{"formula": "wurtzite zinc oxide", "sg": "P6_3mc", "case": "silicon substitutional on zinc complexed with a zinc vacancy, charge +2, spin 1, about Cs symmetry, nucleus: Zn with 4 O at 1.94 to 2.00 Å, 2.0 Å from the atom with the most spin, mean of 2 alike, the higher in isotropic coupling's size of 2 such", "xc": "r2SCAN on HSE06 geometries", "remark": "the isotropic part lacks core polarization", "isotropic ⁶⁷Zn hyperfine coupling a [MHz]": -10.8, "axial ⁶⁷Zn hyperfine coupling b (A∥ = a + 2b) [MHz]": -1.32}
{"formula": "IGZO", "sg": "P2/m", "case": "lithium substitutional on zinc complexed with a nitrogen substitutional on oxygen, Ga and Zn ordered in rows, charge +3, spin 1/2, on the O site with 2 Ga and 2 Zn at a mean 1.99 Å, about C1 symmetry, nucleus: Zn with 4 O at 1.93 to 2.16 Å, 3.01 Å from the atom with the most spin", "xc": "HSE06", "remark": "the isotropic part lacks core polarization", "isotropic ⁶⁷Zn hyperfine coupling a [MHz]": -1.17, "axial ⁶⁷Zn hyperfine coupling b (A∥ = a + 2b) [MHz]": 0.27}